At the PBE+D3 level, neutral interstitial lithium in orthorhombic Ba2OI2 (Ibam) (calculated in a cell of 30 atoms) shows a computed largest gap near EF of 2.972 eV and a computed gap between the highest occupied and lowest unoccupied levels of 0.000 eV. According to PBE, the (11-20) face of hexagonal CaCuP (P6_3/mmc) (d_slab = 6.1 Å) has a mean NN distance of 2.473 Å, a slab thickness d between the centres of the outermost atoms of 4.254 Å and a shortest interatomic distance of 2.250 Å. According to PBE, rhombohedral CdZnSn2O6 (R3) (remark: doubtful) has an orientationally averaged effective hole mass (harmonic average) of 2.694 m₀. At the PET-MAD-S 1.6 (machine-learned potential) level, orthorhombic PdAuPb8 (C222) shows an enthalpy of formation of -0.11 eV/atom.